Computed values

We ran HSE06 on Ga on Al's site next to Ga on Al's site in α-Al2O3 [R-3c] (charge +1, spin 1/2, about C1 symmetry, nucleus: Al with 6 O at 1.85 to 1.97 Å, 3.31 Å from the atom with the most spin) (remark: the isotropic part lacks core polarization) and found that its principal ²⁷Al hyperfine value (smallest in size) is -6.57 MHz, its principal ²⁷Al hyperfine value (middle in size) is -8.02 MHz and its principal ²⁷Al hyperfine value (largest in size) is -8.52 MHz.